Calculated properties

Q: What does AM05 give for Ta2V2CrRh (space group Pm)?
A: The density of states within about 0.4 eV of the Fermi level is 0.806 states/eV per atom.

Q: What does HSE06 give for a neutral vacant Cu site (site 1 of 3) in Ba₂Cu₄GeSb₃ (space group P4̄m2, #115) (30-atom supercell)?
A: The density of states within about 0.4 eV of the Fermi level is 0.326 states/eV per atom.

Task: estimate the N12 result for an Al atom occupying a Ga lattice site (site 1 of 3) in Sr₂Pd₃AuGa₄ (space group P4̄m2, #115) (1 out of 16).
Answer: density of states within about 0.4 eV of the Fermi level 0.512 states/eV per atom

Q: What does r2SCAN+SOC give for a Ga atom occupying an Al lattice site (4-fold site) in In₄Al₂N₅As (space group Cm, #8) (1 out of 6)?
A: The density of states within about 0.4 eV of the Fermi level is 0.062 states/eV per atom.

Q: What does PBEsol give for a neutral In-on-Au antisite (next to 2 Au, 2 In and 4 Sb) in InAu2Sb (space group Pm) (32-atom cell)?
A: The density of states within about 0.4 eV of the Fermi level is 0.365 states/eV per atom.

Task: estimate the BEEF-vdW result for YAu₂Ga₂ (space group Cmme, #67).
Answer: density of states within about 0.4 eV of the Fermi level 0.444 states/eV per atom

Q: What does rev-vdW-DF2 give for δ-Al3Ni2 (space group P-3m1)?
A: The density of states within about 0.4 eV of the Fermi level is 0.289 states/eV per atom.

Task: estimate the HISS result for a Sb atom occupying a Si lattice site in MoNi₂Si₂ (space group P4/mbm, #127) (1 out of 12).
Answer: density of states within about 0.4 eV of the Fermi level 0.159 states/eV per atom

Task: estimate the r2SCAN+rVV10 result for an As atom occupying an Al lattice site in Fe₂Al₃Si (space group Fd3̄m, #227) (1 out of 12).
Answer: density of states within about 0.4 eV of the Fermi level 0.505 states/eV per atom

Task: estimate the LAK result for MoB3 (space group R-3m).
Answer: density of states within about 0.4 eV of the Fermi level 0.107 states/eV per atom

Q: What does HSE12s give for an Au atom occupying an Ir lattice site in CaIrP (space group P2₁3, #198) (1 out of 8)?
A: The density of states within about 0.4 eV of the Fermi level is 0.232 states/eV per atom.

Q: What does PBEsol give for a Bi atom occupying a Nb lattice site (next to 2 C and 4 N) in Ta₂Nb₂CN₃ (space group Cm, #8) (Bi doping level: 12.5%)?
A: The density of states within about 0.4 eV of the Fermi level is 0.330 states/eV per atom.

Q: What does HSE06 give for In substituting for Ge (site 1 of 2) in Pd2Ge (space group P31m) (1 in 9)?
A: The density of states within about 0.4 eV of the Fermi level is 0.212 states/eV per atom.

Q: What does r2SCAN give for PtPd₃Bi₈ (space group R3̄, #148)?
A: The density of states within about 0.4 eV of the Fermi level is 0.431 states/eV per atom.

Q: What does vdW-DF2 give for a neutral vacant Ta site in Ta₄AlGe (space group I422, #97) (24-atom supercell)?
A: The density of states within about 0.4 eV of the Fermi level is 0.593 states/eV per atom.

Task: estimate the rev-vdW-DF2 result for BaYIn₂ (space group P4/mmm, #123).
Answer: density of states within about 0.4 eV of the Fermi level 0.681 states/eV per atom